Relaxed structures from a DFT study of these cases:
- solid Lu(C5H4SiMe3)3 (C5H4SiMe3 has SMILES C[Si](C)(C)c1cc[cH-]c1); molecular crystal
- gaseous Lu(C5H4SiMe3)3 (C5H4SiMe3 has SMILES C[Si](C)(C)c1cc[cH-]c1)

They can include metastable forms, forms that only their symmetry keeps from distorting, and reference structures, such as a clean host or a free molecule. Many lattices were held, and may come from another functional.

The crystal (LuSi3C24H39), relaxed in rev-vdW-DF2 with the lattice free:
{"group": "Pbca", "cell": {"a": 8.082, "b": 22.053, "c": 28.533}, "sites": [["C", "8c", 0.0328, 0.0886, 0.4887], ["C", "8c", 0.052, 0.2221, 0.2092], ["C", "8c", 0.054, 0.0834, 0.1455], ["C", "8c", 0.0581, 0.5643, 0.8113], ["C", "8c", 0.0671, 0.5982, 0.148], ["C", "8c", 0.0714, 0.2151, 0.7158], ["C", "8c", 0.0729, 0.0837, 0.8157], ["C", "8c", 0.0907, 0.591, 0.4903], ["C", "8c", 0.1371, 0.2304, 0.5326], ["C", "8c", 0.1513, 0.7025, 0.5817], ["C", "8c", 0.158, 0.7337, 0.0809], ["C", "8c", 0.1859, 0.7474, 0.1857], ["C", "8c", 0.1889, 0.6899, 0.9192], ["C", "8c", 0.2009, 0.7463, 0.4206], ["C", "8c", 0.2015, 0.1977, 0.1894], ["C", "8c", 0.2079, 0.2161, 0.0514], ["C", "8c", 0.2094, 0.6696, 0.8717], ["C", "8c", 0.2203, 0.1789, 0.5517], ["C", "8c", 0.2303, 0.7257, 0.3739], ["C", "8c", 0.233, 0.0418, 0.5758], ["C", "8c", 0.2332, 0.1989, 0.7003], ["C", "8c", 0.24, 0.7229, 0.8445], ["C", "8c", 0.2409, 0.0753, 0.2386], ["C", "8c", 0.2459, 0.5374, 0.9034], ["H", "8c", 0.0212, 0.1041, 0.99], ["H", "8c", 0.0214, 0.6847, 0.7699], ["H", "8c", 0.023, 0.1269, 0.464], ["H", "8c", 0.0345, 0.2291, 0.5079], ["H", "8c", 0.0376, 0.592, 0.6625], ["H", "8c", 0.038, 0.1227, 0.3362], ["H", "8c", 0.0398, 0.5493, 0.1499], ["H", "8c", 0.0477, 0.0468, 0.4679], ["H", "8c", 0.049, 0.1027, 0.1099], ["H", "8c", 0.059, 0.6963, 0.2821], ["H", "8c", 0.0591, 0.6759, 0.6006], ["H", "8c", 0.0596, 0.7452, 0.1725], ["H", "8c", 0.0602, 0.0387, 0.7992], ["H", "8c", 0.0637, 0.5891, 0.7779], ["H", "8c", 0.0643, 0.0338, 0.1418], ["H", "8c", 0.065, 0.5932, 0.3371], ["H", "8c", 0.0664, 0.0711, 0.6738], ["H", "8c", 0.0722, 0.5158, 0.8028], ["H", "8c", 0.0735, 0.6102, 0.1106], ["H", "8c", 0.0748, 0.118, 0.7877], ["H", "8c", 0.0748, 0.7036, 0.0996], ["H", "8c", 0.076, 0.5437, 0.4784], ["H", "8c", 0.0854, 0.5852, 0.9923], ["H", "8c", 0.0979, 0.62, 0.4589], ["H", "8c", 0.1264, 0.0425, 0.5998], ["H", "8c", 0.1277, 0.0843, 0.259], ["H", "8c", 0.1342, 0.5392, 0.9254], ["H", "8c", 0.1476, 0.0495, 0.9257], ["H", "8c", 0.1531, 0.5912, 0.2596], ["H", "8c", 0.1548, 0.55, 0.5969], ["H", "8c", 0.1683, 0.6608, 0.9495], ["H", "8c", 0.1712, 0.1698, 0.0431], ["H", "8c", 0.193, 0.7183, 0.4519], ["H", "8c", 0.2131, 0.6535, 0.7012], ["H", "8c", 0.2373, 0.224, 0.8068], ["H", "8c", 0.2375, 0.5101, 0.392], ["H", "8c", 0.2432, 0.5044, 0.0612], ["H", "8c", 0.2467, 0.6786, 0.3633], ["H", "8c", 0.2469, 0.5258, 0.2342], ["Lu", "8c", 0.0723, 0.2316, 0.6245], ["Si", "8c", 0.2182, 0.1001, 0.5277], ["Si", "8c", 0.2313, 0.5893, 0.8512], ["Si", "8c", 0.2341, 0.1147, 0.1798]]}

A free molecule (24 C, 39 H, 1 Lu and 3 Si atoms), relaxed in rev-vdW-DF2:
67
pbc="F F F"
H -0.724 -2.885 0.528
H -0.836 -4.226 1.69
H 0.695 -3.342 1.497
H -0.402 -1.923 5.329
H -0.504 -3.612 4.769
H 0.954 -2.646 4.437
H -3.038 -1.24 3.896
H -3.185 -2.914 3.313
H -3.271 -1.566 2.161
H 5.427 2.234 0.138
H 4.287 2.677 1.429
H 5.099 3.947 0.492
H 3.141 3.454 -3.298
H 4.708 2.737 -2.865
H 4.38 4.452 -2.504
H 2.376 5.235 -0.332
H 1.523 4.018 0.644
H 1.107 4.237 -1.073
H -4.126 -2.452 -3.892
H -3.128 -1.031 -4.295
H -4.527 -0.851 -3.214
H -1.677 -4.002 -2.864
H -0.685 -2.643 -3.425
H -0.497 -3.256 -1.763
H -4.09 -3.609 -1.063
H -4.448 -2.032 -0.326
H -3.041 -2.976 0.222
H -0.238 3.032 2.174
H 2.239 1.953 2.132
H 2.187 -2.045 -0.283
H 0.917 -1.285 -2.543
H -0.89 2.943 -1.926
H -2.24 2.642 0.397
H -2.005 1.037 2.5
H 1.985 -0.713 2.416
H 3.424 0.117 0.734
H 1.364 1.346 -2.9
H -0.847 0.564 -3.172
H -3.007 0.067 0.577
C -0.402 -3.226 1.525
C -0.144 -2.605 4.503
C -2.769 -1.922 3.073
C 4.638 2.949 0.421
C 3.934 3.445 -2.533
C 1.942 4.222 -0.354
C -3.696 -1.52 -3.487
C -1.231 -3.042 -2.555
C -3.631 -2.691 -0.661
C -0.001 1.971 2.247
C 1.306 1.402 2.225
C 2.155 -1.034 -0.689
C 1.488 -0.635 -1.886
C -1.313 2.013 -1.547
C -2.03 1.856 -0.326
C -0.925 0.922 2.438
C 1.169 0.006 2.377
C 2.819 0.099 -0.169
C 1.725 0.744 -2.069
C -1.305 0.763 -2.205
C -2.423 0.502 -0.231
C -0.224 -0.32 2.483
C 2.531 1.232 -0.987
C -1.963 -0.207 -1.393
Si -0.9 -2.014 2.884
Si 3.25 2.953 -0.85
Si -2.595 -1.864 -1.998
Lu 0.188 0.556 0.025

A free molecule (24 C, 39 H, 1 Lu and 3 Si atoms), relaxed in rev-vdW-DF2:
67
pbc="F F F"
H -4.098 -3.97 0.236
H -5.154 -4.109 -1.189
H -5.429 -2.815 0.007
H -3.867 -0.604 -3.353
H -5.004 -1.964 -3.45
H -5.269 -0.666 -2.26
H -2.705 -4.05 -3.021
H -1.611 -3.886 -1.631
H -1.528 -2.718 -2.973
H 1.265 -0.344 5.574
H 1.473 -1.914 4.758
H -0.024 -0.981 4.532
H 3.964 0.677 4.347
H 4.217 0.605 2.588
H 4.172 -0.898 3.535
H 0.081 1.752 2.933
H 1.634 2.32 2.274
H 1.381 2.272 4.028
H 2.825 4.968 -2.398
H 1.424 4.297 -3.274
H 2.992 3.462 -3.338
H 1.171 4.962 0.259
H -0.21 4.363 -0.684
H 0.31 3.495 0.78
H 3.962 3.506 0.044
H 4.087 1.977 -0.852
H 3.215 2.031 0.699
H -1.905 1.923 1.061
H -1.343 -0.178 2.676
H 0.374 -3.72 -0.021
H 2.287 -2.374 -1.37
H -1.659 -0.108 -3.169
H 0.675 -1.462 -3.361
H -3.02 0.955 -1.186
H -2.093 -2.424 1.4
H 0.014 -2.494 2.345
H 3.077 -0.302 0.155
H -1.168 2.201 -1.871
H 2.589 0.021 -2.204
C -4.653 -3.391 -0.52
C -4.496 -1.279 -2.752
C -2.216 -3.318 -2.357
C 1.069 -0.896 4.64
C 3.725 0.104 3.437
C 1.171 1.739 3.086
C 2.315 4.033 -2.682
C 0.671 4.048 -0.101
C 3.414 2.589 -0.229
C -2.068 0.871 0.827
C -1.774 -0.235 1.679
C 0.879 -2.816 0.317
C 1.896 -2.111 -0.389
C -0.698 0.218 -2.777
C 0.533 -0.496 -2.878
C -2.672 0.36 -0.344
C -2.169 -1.411 1.007
C 0.706 -2.179 1.567
C 2.301 -1.021 0.411
C -0.437 1.428 -2.099
C 1.539 0.294 -2.282
C -2.707 -1.064 -0.276
C 1.553 -1.035 1.639
C 0.953 1.483 -1.751
Si -3.505 -2.251 -1.481
Si 1.864 -0.015 3.178
Si 1.838 3.022 -1.166
Lu -0.132 -0.477 -0.33
